Simulation summary

LaAt₂Br (Cmcm) by r²SCAN+rVV10 -> computed band-gap energy 2.3 eV
K₂UTe₃ (C2/m) by HSE06 -> computed band-gap energy 2.0 eV
Cs4Ag3SrF12 (Im-3m) by r2SCAN -> computed band-gap energy 0.0 eV
Ca2Pd4SnGe3 (P-4m2) by r2SCAN -> computed band-gap energy 0.0 eV
C₁₆H₁₇AlBrNS (P1̄) by HSE06 -> computed band-gap energy 3.4 eV
Sr(ClO₃)₂ (Fdd2) by r2SCAN -> computed band-gap energy 5.8 eV
Zn₇Al (I4/mmm) by r2SCAN -> computed band-gap energy 0.0 eV
ScTi₂N₃ (Immm) by HSE06 -> computed band-gap energy 0.0 eV